{"formula": "In2AlPSb2", "sg": "P3m1", "case": "(11-20) surface, 8.7 Å film", "xc": "PBEsol", "surface energy per unit area [J m-2]": 0.35}
{"formula": "NiFe", "sg": "R-3m", "case": "(10-10) surface, t_film = 5.8 Å", "xc": "PBE", "surface energy per unit area [J m-2]": 2.25}
{"formula": "ZrGeTe", "sg": "P4/nmm", "case": "(100) surface, t_film = 11.6 Å", "xc": "LDA", "remark": "doubtful: it includes the strain energy of another functional's geometry", "surface energy per unit area [J m-2]": 1.43}
{"formula": "titanium orthosilicate", "sg": "Cmmm", "case": "(100) surface, t_film = 9.5 Å", "xc": "PBEsol+U", "remark": "doubtful: it includes the strain energy of another functional's geometry", "surface energy per unit area [J m-2]": 0.97}
{"formula": "WGeSi", "sg": "Cmcm", "case": "(001) surface, t_film = 9.2 Å", "xc": "PET-OMat-S (machine-learned potential)", "surface energy per unit area [J m-2]": 1.67}
{"formula": "AgCuS2", "sg": "P2_1/c", "case": "(010) surface, t_film = 7.2 Å", "xc": "PBE", "surface energy per unit area [J m-2]": 0.50}
{"formula": "BN", "sg": "F-43m", "case": "(110) surface, 12.8 Å film", "xc": "PBE", "surface energy per unit area [J m-2]": 2.78}
{"formula": "wurtzite aluminium nitride", "sg": "P6_3mc", "case": "(11-20) surface, t_film = 6.3 Å", "xc": "r²SCAN", "remark": "doubtful: it includes the strain energy of another functional's geometry", "surface energy per unit area [J m-2]": 2.45}
{"formula": "Ge2NPO", "sg": "Cc", "case": "(010) surface, t_film = 12.4 Å", "xc": "MACE-MPA-0 (machine-learned potential)", "surface energy per unit area [J m-2]": 0.70}
{"formula": "tetragonal tungsten silicide", "sg": "I4/mmm", "case": "(110) surface, t_film = 20.4 Å", "xc": "r²SCAN+SOC", "remark": "doubtful: it includes the strain energy of another functional's geometry", "surface energy per unit area [J m-2]": 2.38}
{"formula": "Sn2SeTe", "sg": "R-3m", "case": "(11-20) surface, 4.3 Å film", "xc": "LDA", "remark": "doubtful: it includes the strain energy of another functional's geometry", "surface energy per unit area [J m-2]": 0.31}
{"formula": "Ga2AlP2As", "sg": "P3m1", "case": "(11-20) surface, t_film = 4.0 Å", "xc": "SCAN", "remark": "doubtful: it includes the strain energy of another functional's geometry", "surface energy per unit area [J m-2]": 0.69}
{"formula": "Ta2W", "sg": "P4/mmm", "case": "(110) surface, t_film = 4.6 Å", "xc": "PBE", "surface energy per unit area [J m-2]": 2.66}
{"formula": "alpha-NaVO3", "sg": "C2/c", "case": "(001) surface, 11.1 Å film", "xc": "PBEsol", "surface energy per unit area [J m-2]": 0.45}
{"formula": "InAlO3", "sg": "P63/mmc", "case": "(10-10) surface, 5.6 Å film", "xc": "PBEsol", "surface energy per unit area [J m-2]": 0.94}
{"formula": "bcc indium metal", "case": "(111) surface, t_film = 8.6 Å", "xc": "PBE", "remark": "doubtful: it includes the strain energy of another functional's geometry", "surface energy per unit area [J m-2]": 0.33, "lab value": "In (I4/mmm): mean surface energy = 0.63 J/m² (generally measured just below melting point)"}